DFT-r2SCAN gives the 24 In atoms in indium zinc oxide (amorphous, 1 In per 2 Zn) (defect-free, melt-quenched sample 7) (remark: not checked against measurements; a learned potential made the glass) a standard deviation over atoms of the initial-state In 1s shift of 0.25 eV, a lowest initial-state In 1s binding-energy shift (relative to their mean) of -0.43 eV and a highest initial-state In 1s binding-energy shift (relative to their mean) of 0.53 eV.